r²SCAN+D4 predicts that AuCuIn4 [P4/mmm] has a formation energy from the elements of -0.18 eV atom⁻¹.
r2SCAN predicts that Pt2Ag3 [I4/mmm] has a formation energy from the elements of -0.01 eV atom⁻¹.
r2SCAN gives Bi2SbTe4 [Imma] a formation energy from the elements of -0.14 eV atom⁻¹.
PBEsol predicts that Ba2InSe4 [P21/m] has a formation energy from the elements of -1.36 eV atom⁻¹.
r2SCAN gives Ga4Al2AsSb5 [C2] a formation energy from the elements of -0.28 eV atom⁻¹.
r2SCAN gives Co6Pd2Ni [C2/m] (remark: doubtful: it includes the strain energy of another functional's geometry) a formation energy from the elements of 0.03 eV atom⁻¹.
HSE06 predicts that YScSi3Ge3 [C2/m] has a formation energy from the elements of -0.37 eV atom⁻¹.
rev-vdW-DF2 predicts that SiSTe [P21/c] has a formation energy from the elements of -0.35 eV atom⁻¹.
r²SCAN+D3(BJ)-ATM gives Sr2Pt2Pd2P3 [I-4m2] (remark: doubtful: it includes the strain energy of another functional's geometry) a formation energy from the elements of -1.06 eV atom⁻¹.
PBEsol predicts that LaY2Ni4Zn2 [C2/m] has a formation energy from the elements of -0.42 eV atom⁻¹.
PET-MAD-S 1.6 (machine-learned potential) predicts that Fr2GeAs2 [Ibam] has a formation energy from the elements of -0.47 eV atom⁻¹.
r²SCAN+D3(BJ) gives YHBrI [R3m] a formation energy from the elements of -1.75 eV atom⁻¹.
MS0 gives TaHf2S4TeSe [Cm] (remark: doubtful: it includes the strain energy of another functional's geometry) a formation energy from the elements of -1.11 eV atom⁻¹.
PET-OMAD-S+D3(BJ) (machine-learned potential) predicts that a sheet of In6TeS3Se2 [Cm] (1 layer) has a formation energy from the elements of -0.36 eV atom⁻¹.
r2SCAN gives Be6NiZn [R-3m] a formation energy from the elements of -0.08 eV atom⁻¹.
PET-MAD-S 1.6 (machine-learned potential) gives Ag4Si2SeSTe4 [Cm] a formation energy from the elements of -0.17 eV atom⁻¹.